r2SCAN gives Ca3Ag2Au4 (C2/m) an imaginary part of the dielectric constant due to interband transitions at 0.5 eV of 47, an imaginary part of the dielectric constant due to interband transitions at 0.75 eV of 21, an imaginary part of the dielectric constant due to interband transitions at 1 eV of 11, an imaginary part of the dielectric constant due to interband transitions at 1.25 eV of 14, an imaginary part of the dielectric constant due to interband transitions at 1.5 eV of 15 and an imaginary part of the dielectric constant due to interband transitions at 2 eV of 12.
HSE06 predicts that Li3Mg2NpO6 (C2/m) has a calculated smallest valence-to-conduction band separation at the same k-point of 3.17 eV.
r2SCAN gives Cr3NiP2 (Pmc21) a formation enthalpy of -0.47 eV atom⁻¹.
r2SCAN predicts that Hf4ZnIn2 (Cmmm) has a Hf 5d projected DOS at the Fermi level (states/eV per Hf atom) of 0.70, a Zn 3d projected DOS at the Fermi level (states/eV per Zn atom) of 0.014, an In 5s projected DOS at the Fermi level (states/eV per In atom) of 0.057 and an In 5p projected DOS at the Fermi level (states/eV per In atom) of 0.38.
r2SCAN predicts that LiNi4Al3 (P4/mmm) has an imaginary part of the dielectric constant due to interband transitions at 0.5 eV of 55, an imaginary part of the dielectric constant due to interband transitions at 0.75 eV of 20, an imaginary part of the dielectric constant due to interband transitions at 1 eV of 18, an imaginary part of the dielectric constant due to interband transitions at 1.25 eV of 15, an imaginary part of the dielectric constant due to interband transitions at 1.5 eV of 13 and an imaginary part of the dielectric constant due to interband transitions at 2 eV of 10.
r²SCAN+U gives Ba2V3O9 (P21) a per-atom electron population of the occupied Ba(5p) states of 5.9, a DOS-weighted average of E − E_VBM over occupied Ba 5p states of -10.94 eV, a per-atom electron population of the occupied V(3d) states of 2.9, a DOS-weighted average of E − E_VBM over occupied V 3d states of -3.82 eV, a per-atom electron population of the occupied O(2p) states of 4.9 and a DOS-weighted average of E − E_VBM over occupied O 2p states of -3.01 eV.
r2SCAN gives K4CaF6 (R-3c) a valence-band separation Ev1 − Ev2 of 0.00 eV.
r²SCAN+rVV10 predicts that Cs2LiVS4 (Fddd) has a formation enthalpy of -1.42 eV atom⁻¹.
r²SCAN+U shifted to the HSE06 gap predicts that Ag2CoScF7 (Imma) has a photon energy hν at the 1 per micron onset of direct absorption of 4.39 eV, a calculated blueshift of the absorption onset from the bandgap of 1.30 eV, a photon energy hν at the 10 per micron onset of direct absorption of 5.87 eV, a direct optical absorption coefficient α at λ = 589 nm of 0.00 per μm and a limiting efficiency of a 0.5-micrometre-thick solar cell based on the direct absorption spectrum of 0.3 %.
r2SCAN gives Sc2W3Si4 (Pnma) a worst-axis resistivity scaling figure of merit ρ0 × λ of 79.6 ×10⁻¹⁶ Ω m².
r²SCAN+U gives Ba2MnO4 (Pnma) a formation enthalpy of -2.56 eV atom⁻¹.
r2SCAN gives Sr2Cu3AuSn4 (P-4m2) a hyperbolic bandwidth of 0.00 eV and a mean interband ε″ (800–2500 nm) of 27.
r2SCAN predicts that Fe3CoNi6 (P21/m) has a magnetisation μ0M of 1.59 T and a spin polarization ratio at the Fermi level of -57 %.
r2SCAN gives Sc6Ge2SbTe3 (C2/m) a mean Bader atomic volume of scandium of 12.1 Å³, a mean Bader atomic volume of germanium of 32.9 Å³, a mean Bader atomic volume of antimony of 37.1 Å³ and a mean Bader atomic volume of tellurium of 38.0 Å³.
r2SCAN gives RbAcMo2O8 (P4/nnc) an average net Bader charge per Rb atom of 0.90 e, an average net Bader charge per Ac atom of 2.43 e, an average net Bader charge per Mo atom of 2.72 e and an average net Bader charge per O atom of -1.10 e.
r2SCAN predicts that Ca3GeO (Pnma) has a ΔE_hull of 0.0 meV atom⁻¹, an energy of cohesion of 4.34 eV atom⁻¹ and a mass density of 3.32 g/cm³.
r2SCAN gives Pd6AlBi (P4/mmm) an electronic density of states N(EF) with SO coupling of 0.23 per eV per atom.
r2SCAN predicts that ScAg2In4 (P4/mmm) has a G-modulus of 30.3 GPa, a Young modulus of 79.6 GPa, a Poisson coefficient of 0.31, a mass density of 7.74 g/cm³, a bulk modulus of 70.4 GPa and a universal anisotropy of 0.48.
r2SCAN gives TiAu4 (I4/m) an EFG tensor eigenvalue Vzz for Ti of -0.81 ×10²¹ V/m², an electric field gradient asymmetry η at the titanium nucleus of 0.00, an absolute value of the nuclear quadrupole coupling constant of titanium of 4.83 MHz and a highest zero-field quadrupole resonance frequency of the Ti nuclei of 1.04 MHz.
r2SCAN gives Sr2Ir5Ge4 (Fmmm) a hyperbolic bandwidth of 0.00 eV and a mean interband ε″ (800–2500 nm) of 31.
r²SCAN+U predicts that Sr2InMoO6 (I4/mmm) has a per-atom electron population of the occupied In(5s) states of 0.5, a DOS-weighted average of E − E_VBM over occupied In 5s states of -7.31 eV, a per-atom electron population of the occupied In(5p) states of 0.7, a DOS-weighted average of E − E_VBM over occupied In 5p states of -5.17 eV, a per-atom electron population of the occupied Mo(4d) states of 3.5 and a DOS-weighted average of E − E_VBM over occupied Mo 4d states of -5.17 eV.
r2SCAN predicts that BaTi5O11 (P21/c) has an EFG tensor eigenvalue Vzz for Ba of 3.86 ×10²¹ V/m², an electric field gradient asymmetry η at the barium nucleus of 0.43, an absolute value of the nuclear quadrupole coupling constant of barium of 22.0 MHz and a highest zero-field quadrupole resonance frequency of the Ba nuclei of 11.3 MHz.
r2SCAN gives La2Pt4AgSb3 (P-4m2) a formation enthalpy of -0.92 eV atom⁻¹.
r2SCAN predicts that CaSiB (P-6m2) has a dNN(Si–B) of 2.05 angstrom and a dNN(Ca–B) of 2.99 angstrom.